We ran PBEsol at r2SCAN's lattice on a nearest-neighbor Si_Al–Ge_Al pair in wurtzite aluminum nitride (Cs-symmetric defect, net charge 0) and found that its average distance between the defect Si atom and 2 neighboring N atoms is 1.742 angstrom.